harmonic transition-state theory on optB88-vdW//rev-vdW-DF2 predicts that (CH3)2NNH2* → CH3N(CH2)NH2* + H* on Mo(110) already carrying 3.6 × 10¹⁴ PF3/cm² (simulation cell of 1.12 nm² in the surface plane) (remark: the same calculation in rev-vdW-DF2 missed its lab check on clean surfaces' barriers; any barrier to entering the layer is left out; may be too fast, as any rise to the separated fragments isn't counted) has a log10 of the reaction probability per collision from the gas (300 °C, if the layer doesn't block it) of 0.0.